Calculated properties

DFT (r2SCAN) run on alpha-zirconium monosilicide (Pnma, #62), zinc dissolved at low concentration finished: ΔH_sol(Zn on Si site) = -0.35 eV, heat of solution of zinc on the silicon sublattice at the solubility limit = -0.15 eV, change in supercell volume on replacing one silicon atom with zinc = 2.5 Å³, solute–vacancy binding energy of Zn substituting for Si = -0.49 eV